r²SCAN+rVV10 predicts that triclinic C13H17NO3 (P-1) has a stiffness matrix element C24 of -0.5 GPa, a stiffness matrix element C25 of 2.3 GPa, a stiffness matrix element C26 of -0.4 GPa, a stiffness matrix element C34 of 4.2 GPa, a stiffness matrix element C35 of 5.8 GPa and a stiffness matrix element C36 of 3.8 GPa.

r²SCAN+rVV10 gives triclinic Tl2AgLuCl6 (thallium silver lutetium chloride) (P-1) an EFG V_zz (Tl) of -5.60 ×10²¹ V/m², a Tl quadrupolar asymmetry parameter η_Q of 0.22, an EFG V_zz (Ag) of 2.78 ×10²¹ V/m², an Ag quadrupolar asymmetry parameter η_Q of 0.34, an EFG V_zz (Lu) of 2.22 ×10²¹ V/m² and a Lu quadrupolar asymmetry parameter η_Q of 0.15.

r²SCAN predicts that tetragonal Ta4Ru5In intermetallic (P4/mmm) has a d_NN(Ta–Ru) of 2.68 Å and a d_NN(Ru–In) of 2.83 Å.

r²SCAN+rVV10 gives triclinic C4H10ClNO (P-1) a stiffness matrix element C11 of 29.1 GPa, a stiffness matrix element C12 of 9.5 GPa, a stiffness matrix element C13 of 19.4 GPa, a stiffness matrix element C22 of 20.0 GPa, a stiffness matrix element C23 of 7.7 GPa and a stiffness matrix element C33 of 24.8 GPa.

r²SCAN predicts that the 155Gd Mössbauer spectrum of monoclinic Sr2GdBiO6 (strontium gadolinium bismuth oxide) (P21/c) has a δ(Gd) relative to the SmPd3 source of 0.45 mm/s, a signed quadrupole coupling constant (QCC) of Gd of 1.42 mm/s, an EFG V_zz (Gd) of 3.22 ×10²¹ V/m² and a Gd quadrupolar asymmetry parameter η_Q of 0.66.

r²SCAN+U+rVV10 gives Cs2SrCrI6 (C2/m) a d_NN(Cr–I) of 2.80 Å, a d_NN(Sr–I) of 3.20 Å and a d_NN(Cs–I) of 3.89 Å.

r²SCAN+rVV10 shifted to the HSE06 gap gives I-WCu2Se4 a static refractive index n(0) of 2.85, an electronic contribution to the dielectric constant of 8.10, an optical constant n at 589 nm of 3.39, a long-wavelength birefringence of 0.198, a birefringence (λ = 589 nm) of 0.326 and a direct optical absorption onset E_onset at 1 μm⁻¹ of 2.20 eV.

r²SCAN gives trigonal TiHf3Sb2As2 (P3m1) a stiffness matrix element C11 of 170 GPa, a stiffness matrix element C12 of 80.7 GPa, a stiffness matrix element C13 of 92.9 GPa, a stiffness matrix element C33 of 191 GPa, a stiffness matrix element C44 of 110 GPa and a stiffness matrix element C14 of 3.8 GPa.

r²SCAN predicts that YPt2Zn3 (P6/mmm) has a stiffness matrix element C11 of 199 GPa, a stiffness matrix element C12 of 91.9 GPa, a stiffness matrix element C13 of 103 GPa, a stiffness matrix element C33 of 253 GPa and a stiffness matrix element C44 of 51.1 GPa.

r²SCAN+rVV10 gives monoclinic Mn2TiSe6 (manganese titanium selenide) (C2/m) a Mn 3d orbital occupancy per atom of 5.3, an occupied Mn 3d band centre relative to E_F of -3.85 eV, a Ti 3d orbital occupancy per atom of 2.6, an occupied Ti 3d band centre relative to E_F of -3.15 eV, a Se 4p orbital occupancy per atom of 4.5 and an occupied Se 4p band centre relative to E_F of -3.31 eV.

r²SCAN gives tau7-Al3Fe2Si3 a magnetic moment per atom of 0.00 Bohr magnetons per atom.

r²SCAN gives tetragonal TiRhIrGe (titanium rhodium iridium germanide) (I-4m2) a Ti 3d orbital occupancy per atom of 2.8, an occupied Ti 3d band centre relative to E_F of -3.14 eV, a Rh 4d orbital occupancy per atom of 8.3, an occupied Rh 4d band centre relative to E_F of -3.43 eV, an Ir 5d orbital occupancy per atom of 8.0 and an occupied Ir 5d band centre relative to E_F of -3.71 eV.

r²SCAN+rVV10 gives monoclinic K2La2SnS6 (potassium lanthanum tin sulfide) (C2/m) a modulus of the lanthanum nuclear quadrupole coupling e²Qq/h of 39.7 MHz, a highest La NQR frequency of 8.47 MHz, an EFG V_zz (Sn) of -5.23 ×10²¹ V/m² and a Sn quadrupolar asymmetry parameter η_Q of 0.21.

r²SCAN predicts that rhombohedral Ba3InRhO6 (barium indium rhodium oxide) (R-3c) has a hole effective mass in the ab plane of 13 m_e and a hole effective mass along c of 1.6 m_e.

r²SCAN gives monoclinic Ag2La6CN (P21/c) an average La Bader charge of 1.27 e, an average Ag Bader charge of -1.88 e, an average C Bader charge of -2.04 e and an average N Bader charge of -1.84 e.

HSE predicts that monoclinic Co3C2O10Se2 (C2/m) has a maximum absolute site-projected moment within Co spheres of 2.63 μ_B.